Sn₄S₇Te (space group R3m), -1% biaxial strain parallel to (0001)
functional: DFT-LDA
volume: 23 Å³/atom

Pt-Ag compound PtAg₂ (space group Fm3̄m)
functional: HSEsol
calculated band gap: 0.0 eV

VSnS₄ (vanadium tin sulfide) (space group P2/m)
functional: PBE+D3(BJ)
remark: not the ground state
energy of formation: -0.7 eV/atom

Mo-Cr-Bi compound MoCrBi₄ (space group C2), [001] axis strained uniaxially by +1%
functional: GGA-PBEsol
net moment: 0.0 μB/atom

RuCo₂NiSi₈ (ruthenium cobalt nickel silicide) (space group P4/mmm), under an applied pressure of 6 GPa
functional: GGA-PBE
density of states within about 0.4 eV of the Fermi level: 0.342 states/eV per atom

Sn₃Ge₂C₉ (space group R3m), under an applied pressure of 1 GPa
functional: vdW-DF2
volume: 13 Å³/atom

ZrGeO₄ (space group P2/c)
functional: r²SCAN+D3(BJ)-ATM
mean electron mass: 1.44 m_e

VWN2 (space group Imm2), -2% biaxial strain in the (010) plane
functional: rev-vdW-DF2
density of states within about 0.2 eV of the Fermi level: 0.468 states/eV per atom
mean Fermi velocity: 4.423 10⁵ m/s

B₂S₂Te (space group I4₁md)
functional: GGA-PBE
remark: without LO-TO splitting
top optical phonon: 757 cm-1

NaYF₄ (sodium yttrium fluoride) (space group R3̄m), using the NaInF₄ cell parameters
functional: GGA-PBEsol
calculated band gap: 7.0 eV

AlIn₃O₆ (aluminum indium oxide) (space group R3)
functional: SevenNet-0 (machine-learned potential)
volume: 12 Å³/atom

YInGa₂O₆ (yttrium indium gallium oxide) (space group P3̄m1), ε_biax = +3% in the (0001) plane, all other strains zero
functional: PET-OMAD-S (machine-learned potential)
energy relative to the unstrained cell: 23.68 meV/atom
mean in-plane stress, positive in tension: 9.888 GPa